Computed values

Formula & Space group & System & Theory & Remark & Result \\
\hline
pristine a-HfO2 after substitution of S for 7.5 O/nm² & - & 1.20 nm^2 surface supercell & HSE06//r2SCAN+rVV10 & a rebuilt layer, which a real surface needn't reach; one patch of a glass that a learned potential made; the slab may be too thin & HOMO level of the slab's upper half relative to vacuum -7.46 eV; LUMO level of the upper half of the slab relative to vacuum -3.88 eV \\
reaction 13 Al(CH3CH(CH2)CH3)3(g) + 3 TiCl4(g) → Ti3Al(s) + 12 Al(CH3CH(CH2)CH3)2Cl(g) + 15/2 CH3CH(CH3)CH3(g) + 15/2 CH3C(CH2)CH3(g) & - & - & ωB97M(2) with measured sublimation enthalpies and rev-vdW-DF2's formation energy of the solid & the same calculation in ωB97M-V missed its lab check & enthalpy of reaction at 298 K -2.95 eV \\
InGaZnO4 & P2/m & interstitial N, Ga and Zn ordered in rows, charge +3, C1 symmetry, local vibrational mode: the 3rd highest of 3 found about its light atoms & HSE06 at r2SCAN's lattice & its lab check passed, but had no case like this; further local modes may be missing & ω_harm 919 1/cm \\
bare Mo(110) slab & - & reaction MoO2Cl2 → MoO2Cl* + Cl* at a full inhibitor layer of (diethylamino)trimethylsilane (bound by SiMe3(NEt2) → C4H10N* + SiC3H9*; 1.3 per nm²), less one molecule per cell,, lateral cell area 1.54 nm², under 10 Pa of gas & transition-state theory on rev-vdW-DF2//r2SCAN+rVV10 & not checked against measurements; an upper limit; with estimated vibrations & log10 of net reaction events per site per second at 250 °C, disregarding competing reactions 4.2; log10 of net reaction events per site per second at 400 °C, disregarding competing reactions 4.2; log10 of net reaction events per site per second at 550 °C, disregarding competing reactions 4.1 \\